{"compound": "Zr diffusion along the coincidence interface between Ir (111) and the O-terminated (0001) face of α-quartz SiO2", "system": "13:4 supercell match, relative rotation 13.9°, with the strain (-0.4% and -0.4%) applied to SiO2", "method": "r2SCAN", "remark": "this method missed its lab check; an idealized interface", "substitutional zirconium energy relative to the most stable zirconium state there [eV]": 0.00, "energy of the Zr–vacancy complex on Ir sites above the most stable Zr configuration there [eV]": 0.05}